DFT results

[SCAN0] stannite Cu2CdSnTe4, iridium dopant on a cadmium site (IrCd), 1/4 substitution (remark: doubtful: the moment doesn't fit the electron count, so bands are partly filled on this k-mesh): calculated highest occupied to lowest unoccupied eigenvalue gap = 0.000 eV, total spin magnetic moment of the cell = 0.750 μB, max. atomic spin moment ms = 0.496 μB
[HSE03] titanium vanadium oxide (Ti2VO6) (space group P42/mnm), neutral oxygen vacancy (Vac_O) (site 1 of 2), simulation box of 36 atoms: calculated highest occupied to lowest unoccupied eigenvalue gap = 0.676 eV, total spin magnetic moment of the cell = 6 μB, max. atomic spin moment ms = 1.438 μB